Computed values

Formula & Space group & Case & Functional & Remark & Result \\
\hline
reaction CH4* → CH3* + H* on Si-terminated tetragonal MoSi2(112) precovered with 6.5 CH3 per nm² & - & lateral cell area: 1.24 nm² & RPBE//rev-vdW-DF2 & the surface itself rearranges; the layer rearranges into a higher form than its reference, and a lower one may exist; an adsorbed state may be short-lived; the layer has a lower arrangement that the search missed; may include a further rebuilding of the surface & reverse activation energy relative to the separately adsorbed products 1.16 eV \\
Pd₂Lu₇Te₂ & Imm2, no. 44 & r²SCAN geometry, a < c < b setting & r2SCAN with spin–orbit coupling & - & (ρ₀λ)_a, constant mean free path 12.0 ×10⁻¹⁶ Ω m²; b-axis ρ₀λ figure of merit in the constant-mean-free-path approximation 149 ×10⁻¹⁶ Ω m²; (ρ₀λ)_c, constant mean free path 84.0 ×10⁻¹⁶ Ω m²; ρ·λ (constant-MFP model, with ρ taken as 3/Tr σ) 29.4 ×10⁻¹⁶ Ω m² \\
amorphous multicomponent oxide with In, Ga and Zn cations in a mole ratio of 2:1:2 & - & In atom (bonded to 5 O; 3.53 Å from the defect) at interstitial H (charge +1; as a hydroxyl; nearest metals Zn at 2.3 Å, Ga at 2.5 Å, Zn at 2.5 Å, In at 2.7 Å and Ga at 2.9 Å) & r2SCAN meta-GGA & such values missed their lab check, which had only other elements; a learned potential made the glass & ¹¹⁵In NQCC (C_Q) 226 MHz; electric-field-gradient (EFG) asymmetry η 0.20 \\
dissociation of adsorbed CH₃CNCH(CH₂)CH₂ into adsorbed CH₂CH(CH₂)N and CH₃C on the Al-terminated NiAl(100) surface & - & - & rev-vdW-DF2 & this method missed its lab check & activation energy (Ea) relative to the adsorbed reactant state 0.60 eV \\
Ca- and Ta-codoped o-Hf₀.₅Zr₀.₅O₂ (Pca2₁), Ca at 3.12% and Ta at 6.25% of the cation sublattice & - & cell relaxed to zero stress, single Zr₁₅Hf₁₄Ta₂CaO₆₄ SQS, all units switched together via the tetragonal structure & DFT-LDA & not checked against measurements & ferroelectric switching barrier 51.6 meV per formula unit; relative energy of the reversed state (initial state = 0, dopants not redistributed) -3.8 meV per formula unit; ferroelectric polarization Ps along c, half of the total reversal 2P_s 57.0 μC/cm2 \\
polar Pca2_1 Hf₀.₅Zr₀.₅O₂(001) slab between the (110) faces of two molybdenum electrodes shorted together & - & 8 cation planes thick, ordered alloy, bcc Mo strained to fit the film, abrupt single-domain model, polarization counted from cubic fluorite, with W in place of the metal of the electrode's first plane at its top interface, polarized away from the top interface, planes counted from the interface that the polarization points away from & r2SCAN+rVV10 & not checked against measurements & DOS(EF) of cation plane 7 0.0082 per eV per cation; DOS(EF) of cation plane 8 0.15 per eV per cation \\
SiO₂ (silicon(IV) oxide) & P4₁2₁2, no. 92 & α-cristobalite, uniaxial tension along [110], other stresses relaxed & r2SCAN meta-GGA & the structure may change to another form before the highest stress; past the first instability in r2SCAN & true axial stress σt under 37.5% tensile strain 45.1 GPa; true axial stress σt under 40% tensile strain 49.3 GPa; true axial stress σt under 42.5% tensile strain 53.4 GPa; true axial stress σt under 45% tensile strain 57.3 GPa; true axial stress σt under 47.5% tensile strain 60.9 GPa; true axial stress σt under 50% tensile strain 64.3 GPa \\
indium gallium oxide (amorphous, 3 In per 1 Ga) & - & Ga atom (bonded to 4 O; 2.26 Å from the defect) at an O vacancy (charge +2; the missing O was bonded to 2 In and 1 Ga; nearest metals Ga at 2.3 Å, In at 2.5 Å, In at 2.5 Å, Ga at 2.6 Å and In at 2.9 Å) & r2SCAN meta-GGA & such values missed their lab check; a learned potential made the glass & ⁷¹Ga QCC (C_Q) 17.3 MHz; electric-field-gradient (EFG) asymmetry η 0.57 \\
Pb adatom on Rh(110) & - & - & transition-state theory on r2SCAN+rVV10 with PBEsol's prefactor & this method missed its lab check on barriers; the slab's magnetism may be an artefact; the prefactor is assumed, and may be tenfold off & per-path rate constant for adatom exchange with a surface atom at 25 °C 0.00029 s⁻¹; per-path rate constant for adatom exchange with a surface atom at 100 °C 0.39 s⁻¹; per-path rate constant for adatom exchange with a surface atom at 250 °C 1500 s⁻¹; per-path rate constant for adatom exchange with a surface atom at 400 °C 140000 s⁻¹ \\
isolated Au adatom on Zn(0001) at an A step (square microfacet) & - & - & transition-state theory on r2SCAN+rVV10 & this method missed its lab check on barriers; only a scale, as the barrier is under 3 kT & per-path rate constant for interlayer hopping down the step at 25 °C 4e+11 s⁻¹; per-path rate constant for interlayer hopping down the step at 100 °C 5e+11 s⁻¹; per-path rate constant for interlayer hopping down the step at 250 °C 6.3e+11 s⁻¹; per-path rate constant for interlayer hopping down the step at 400 °C 7.3e+11 s⁻¹ \\
insertion channel of the gas-phase SiF₂ + GeH₄ reaction leading to GeH₃SiHF₂ & - & - & ωB97M-V//ωB97X-D3(BJ) & this method missed its lab check on activation energies & singlet TS enthalpy relative to isolated reactants (T = 298 K) 138.4 kJ/mol \\
(111) face of bare palladium & - & ordered monolayer of the carboxylic acid C9H18O2 (R-COOH → RCOO* + ½ H2, R = octyl), 3.81 molecules/nm², 1 per cell & r2SCAN+rVV10 on rev-vdW-DF2 geometries & not checked against measurements; r2SCAN+rVV10's magnetism here may be an artefact & reaction energy per molecule relative to the uncoated surface and gas-phase molecules (negative = favorable) -1.09 eV; work function of the bare surface 5.34 eV \\
the reaction Al(C2H5)3* → Al(C2H5)2* + C2H5* on Al-terminated RuAl(100) precovered with 5.6 Cl per nm² & - & 1.07 nm² cell & rev-vdW-DF2 & this method missed its lab check on clean surfaces' barriers; the search may have missed a lower arrangement of the layer & activation energy (Ea) relative to the adsorbed reactant state 0.30 eV \\
bare β-Si3N4(0001) & - & etch step SF6(g) → F (on 1 Si) + SF5 (on 1 N and 1 Si) (SF6 breaking its S-F bond), 1.50 nm² cell & rev-vdW-DF2//r2SCAN+rVV10 & not checked against measurements; the surface is metastable, as it has a lower form & adsorption energy E_ads before reaction (negative = exothermic) -0.19 eV; relative energy of the product (separated reactants = 0) -4.05 eV \\
wurtzite gallium mononitride & P6₃mc, no. 186 & Ca_{Ga}–Beᵢ center, charge +1, C1 but nearly Cs symmetry, local vibrational mode: the highest of 9 found about its light atoms, mainly a stretch of N-Be & r2SCAN meta-GGA & further local modes may be missing & harmonic ¹⁴N → ¹⁵N isotope shift for an N atom 1.59 Å from the defect Be atom -9.4 cm⁻¹ \\
amorphous MgSiO3 & - & one triplet O2 molecule, at one cell's lowest site, centred 2.44 Å from the nearest atom of the undisturbed glass, closest contact O to Mg 2.62 Å & rev-vdW-DF2 on r2SCAN+rVV10 geometries & not checked against measurements; a learned potential made the glass; bonds of the glass change; the search can miss sites where the gas takes an electron or reacts & incorporation energy relative to the isolated gas species (negative if bound) 0.04 eV \\